Q: What does PBE0-D3(BJ)/SMD//B3LYP-D4 with no outer waters and a literature proton hydration energy give for the solution equilibrium C$_{6}$H$_{6}$O ⇄ C$_{6}$H$_{5}$O⁻ + H⁺ (solvent: water) (ligand, in any protonation state: phenolate) (remark: the same calculation in ωB97M-V/SMD missed its lab check; the method's mean absolute error on like measurements is 3.8 log units)?
A: The pK_a at 25 °C is 16.4.

Q: What does CCSD(T)//PBE0-D3(BJ) give for the gas-phase reaction Ti(N(CH3)2)2Cl2 → Ti(CH3NCH2)(N(CH3)2)Cl2 + H (remark: not checked against measurements)?
A: The 298 K enthalpy of reaction is 342.6 kJ/mol.